First-principles data

Calculations on TaRuPt4 in F-43m with PBEsol yield a spin polarisation near the Fermi level of 4.17 %, a Hill shear modulus of 120.9 GPa, a Hill-averaged Young's modulus of 316.1 GPa, a C11 of 409.7 GPa, a C12 of 205.1 GPa and a C44 of 135.2 GPa.
With HSE12, we obtain for CoPd7 in Fm-3m a spin polarisation near the Fermi level of -63.10 % and a maximum atom-resolved spin moment of 2.634 Bohr magnetons.
With PBEsol, we obtain for Ti3CoRh2 in P4/mmm (remark: doubtful) a spin polarisation near the Fermi level of 3.78 %.
With PBEsol, we obtain for Na2TiCrTe4 in P2/m a spin polarisation near the Fermi level of 92.00 %, a Hill shear modulus of 20.21 GPa, a Hill-averaged Young's modulus of 51.62 GPa, a maximum atom-resolved spin moment of 3.240 Bohr magnetons, a Poisson's ratio (Voigt–Reuss–Hill average) of 0.277 and a vL (polycrystal) of 3.523 km/s.